Crystal, Symmetry, System, Functional, Remark, Result
amorphous SiO2 film surface with an areal OH density of 4.1/nm², -, "reaction O-H* + Ru(EtCp)2 → O-Ru(EtCp)* + EtCpH (Ru(EtCp)2 = bis(ethylcyclopentadienyl)ruthenium) at a full inhibitor layer of dichlorodimethylsilane (bound by SiMe2Cl2 + H* → SiC2H6Cl* + HCl; 2.8 per nm²), 1.45 nm² surface unit cell", r2SCAN+rVV10, one patch of a glass that a learned potential made; the slab has a lower form, atoms-in-molecules (AIM) charge of the reacting O atom at the transition state -1.56 e; atoms-in-molecules (AIM) charge of the reacting H atom at the transition state 0.21 e; atoms-in-molecules (AIM) charge of the reacting Ru atom at the transition state 0.79 e; atoms-in-molecules (AIM) charge of the reacting C atom at the transition state -0.10 e
gaseous RuH(Me-amd)2Cl(CO), -, "Me-amd: N,N'-dimethylacetamidinate", ωB97X-D3(BJ), "a species has a lower, rearranged form", μ_tot 0.26 D
amorphous In-Ga-Zn-O (In:Ga:Zn = 1:3:6), -, "O atom (bonded to 2 In, 1 Ga and 1 Zn; 2.98 Å from the defect) at an O vacancy (charge 0; the missing O was bonded to 1 In, 2 Ga and 1 Zn; nearest metals Ga at 1.6 Å, Ga at 1.7 Å, Zn at 1.8 Å, In at 2.8 Å and Ga at 3.2 Å)", LAK on r2SCAN geometries, such values missed their lab check; a learned potential made the glass, NQCC C_Q for ¹⁷O -2.51 MHz
"reaction Si(SiH3)2(OH)-SiH3 + NH2O⁻ (Si-Si cleavage, aqueous, Si cluster model)", -, "1 M etchant, 3 more waters treated explicitly, associative channel", ωB97M-V/SMD//B3LYP-D4, this method missed its lab check, ΔG of the product complex vs. separated reactants (25 °C) -100.1 kJ mol⁻¹
amorphous-phase InGaZnO4, -, "O atom (bonded to 1 In and 3 Zn; 2.77 Å from the defect) at interstitial H (charge -1; as H on metal; nearest metals In at 1.9 Å, Zn at 2.1 Å, Ga at 2.1 Å, Zn at 2.3 Å and In at 3.1 Å)", r2SCAN, such values missed their lab check; a learned potential made the glass; usually not the lowest form at this charge, NQCC C_Q for ¹⁷O 3.20 MHz; EFG asymmetry parameter η 0.56
"amorphous Si2N2O with 1.7 NH2, 3.4 OH and 3.4 NH per nm²", -, "etch step (*NH)2(*O)Si(OH) + HCl(g) → (*NH)(*O)SiCl(OH) + *NH2 (HCl breaking the Si-N back bond), at the Si that starts bonded to O at 1.62, O at 1.66, N at 1.70 and N at 1.73 Å, whose 1.73 Å bond breaks, 1.18 nm² cell", transition-state theory on RPBE//r2SCAN+rVV10, "r2SCAN+rVV10 missed its lab check on barriers; a higher saddle may lie on the way; a proton is already shared or passed in the adsorbed state; its edge-sharing tetrahedra may be unusually reactive; one patch of a glass that a learned potential made; one site of one small amorphous model; the saddle covers only a later part of the step; the surface is metastable, as it has a lower form", log10 of the rate constant in s⁻¹ for reaction from the adsorbed state at 25 °C -2.8; log10 of the rate constant in s⁻¹ for reaction from the adsorbed state at 250 °C 3.8
cubic Y2O3, Ia-3, "Ce on Y's site, on the 8a site with 6 O neighbours at a mean 2.28 Å", HSE06, less sure for a partly filled d or f shell; the host's gap may be too narrow; not checked against measurements, donor level (+/0) above Ev 3.11 eV; donor level (+/0) below Ec 2.54 eV
"Cu single atom on pristine 1H-phase NbS2 monolayer, free-standing", -, at the transition state for crossing the sheet, rev-vdW-DF2, -, distance from the sheet's mid-plane 0.36 Å; QB(Cu) 0.28 e; Hirshfeld magnetic moment of Cu 0.00 Bohr magnetons; M_tot 0 Bohr magnetons; nearest-neighbor Cu–S distance 2.19 Å; nearest-neighbor Cu–Nb distance 2.52 Å